Computed values

HISS+SOC predicts that the (100) facet of intermetallic LaNiGa3 [I-4m2, tetragonal] (slab thickness = 6.3 Å) (remark: doubtful: it includes the strain energy of another functional's geometry) has a surface energy γ of 1.18 J m⁻².
r2SCAN+SOC predicts that a vanadium dopant on a Ti site (8-fold site) in Ti5Ge3 (titanium germanide) [P63/mcm, hexagonal] (sublattice concentration 1/20) has a DOS near EF (about ±0.4 eV) of 0.673 states/eV per atom.
GGA-PBEsol gives the (010) facet of intermetallic Ba2IrPdIn4 [Amm2, orthorhombic] (slab thickness = 11.3 Å) a work function φ of 3.38 eV.
SCAN+rVV10 gives Co substituting for Ru in B2 RuAl [Pm-3m] (1 in 16) a DOS near EF (about ±0.4 eV) of 0.729 states/eV per atom.
r2SCAN+rVV10 predicts that the (001) facet of Y4Ge2N [I4/mmm, tetragonal] (slab thickness = 22.6 Å) has a DOS near EF (about ±0.2 eV) of 0.696 states/eV per atom.
HSE06 gives a (111) slab of Nb (thickness ≈ 11 Å, W substituted for the outermost Nb) a work function φ of 5.14 eV.
r²SCAN predicts that a neutral vacancy on the Ta sublattice (V_Ta) in Ti2TaNbC3 (titanium tantalum niobium carbide) [R3m, rhombohedral] (28-atom simulation cell) has a DOS near EF (about ±0.4 eV) of 0.487 states/eV per atom.
GGA-PBEsol gives intermetallic Ti4RhCo [P4/mmm, tetragonal] a transverse acoustic velocity vT in polycrystalline form of 3.411 km/s and a θD from elastic constants of 467.0 K.
HSE06 predicts that a Ti dopant on a vanadium site (Ti_V) in Cu3Au-type VIr3 (sublattice concentration 1/8) has a DOS near EF (about ±0.4 eV) of 0.336 states/eV per atom.
GGA-PBEsol gives intermetallic Mg12Zn2AlGa [P4/mmm, tetragonal] a theoretical density of 2.693 g/cm^3, a mean nearest-neighbour (NN) spacing of 3.038 angstrom, a lattice parameter a of 6.087 angstrom, a lattice constant c of 8.637 angstrom, a mean separation ⟨d⟩ between aluminum and its 12 closest neighbors of 3.056 angstrom and a mean separation ⟨d⟩ between gallium and its 12 closest neighbors of 3.053 angstrom.
r²SCAN predicts that a neutral Sb antisite on the Cu site (Sb_Cu) in CuSbF6 [R-3, rhombohedral] (32-atom supercell, elemental reference states) (remark: doubtful: two programs disagree under PBEsol) has a defect formation enthalpy ΔHf of -0.05 eV.
r²SCAN gives a Br dopant on a Se site (Br_Se) (site 2 of 3) in ZnIn2SSe3 [P1, triclinic] (sublattice concentration 1/15) a lattice parameter a of 5.720 angstrom, a b-axis length of 5.743 angstrom, a lattice constant c of 7.026 angstrom, a doped-site bond distance d_avg, averaged over the 3 nearest neighbours of 2.763 angstrom and a relative change in volume per atom of 1.844 %.
r2SCAN+rVV10 gives a Ca dopant on a Sc site (Ca_Sc) (next to 5 Cl and 1 Co) in Sc7CoCl12 (scandium cobalt chloride) [R-3, rhombohedral] (sublattice concentration 1/14) (remark: doubtful: it includes the strain energy of another functional's geometry) a substitution energy E_sub of -0.06 eV.
r2SCAN+D3(BJ) gives a Nb dopant on a Zr site (Nb_Zr) (8-fold site) in Zr5Si3N [P63/mcm, hexagonal] (sublattice concentration 1/20) a DOS near EF (about ±0.4 eV) of 0.366 states/eV per atom.
r2SCAN+D3(BJ) gives the (010) facet of intermetallic Cs2PdBi2 [Cmcm, orthorhombic] (slab thickness = 22.7 Å) a surface energy γ of 0.23 J m⁻².
GGA-PBEsol predicts that the (10-10) facet of intermetallic Mg3Ir2PdIn3 [P-62m, hexagonal] (slab thickness = 6.6 Å) has a work function φ of 4.21 eV.
GGA-PBEsol predicts that MgY2MnB [P4/mmm] has a calculated band gap of 0.00 eV.
BLYP predicts that a neutral vacancy on the O sublattice (V_O) (site 1 of 3) in BaSnNb2O8 (barium tin niobium oxide) [P-1, triclinic] (36-atom supercell, elemental reference states) (remark: doubtful: it includes the strain energy of another functional's geometry) has a defect formation enthalpy ΔHf of 3.60 eV.
r²SCAN gives a neutral vacancy on the Cu sublattice (V_Cu) (site 1 of 3) in intermetallic PtPd4Cu3 [Pmma, orthorhombic] (32-atom simulation cell) a DOS near EF (about ±0.4 eV) of 0.919 states/eV per atom.
HSE06 gives a Sc dopant on a Ti site (Sc_Ti) in intermetallic Ti2Co3Ni [R-3m, rhombohedral] (sublattice concentration 1/8) a spin polarization near the Fermi level of -20.99 %, a total spin magnetic moment of the cell of 9.848 μ_B and a maximum atom-resolved spin moment of 1.913 μ_B.
GGA-PBEsol gives Hf2IrSi2 (hafnium iridium silicide) [Immm, orthorhombic] a wavenumber of the lowest-lying optical phonon at the Brillouin zone centre (negative if imaginary) of 116.8 cm^-1.
r2SCAN+SOC predicts that the (10-10) surface of SrAgCu2Sb2 [P-3m1] (7.6 Å film) (remark: doubtful: it includes the strain energy of another functional's geometry) has a surface energy γ of 0.73 J m⁻².
HSE06 predicts that intermetallic BaCaPt [P4/nmm, tetragonal] (remark: doubtful: it includes the strain energy of another functional's geometry) has an E_f of -0.69 eV/atom.
MACE-MPA-0 (machine-learned potential) gives Cu3GeO4 [Pmn21] a modulus of rigidity (Hill average) of 24.89 GPa, a Hill-averaged Young's modulus of 65.59 GPa, a Poisson's ratio (Hill) of 0.318, a longitudinal acoustic velocity (polycrystalline average) of 4.056 km/s, a transverse acoustic velocity vT in polycrystalline form of 2.096 km/s and a θD from elastic constants of 305.2 K.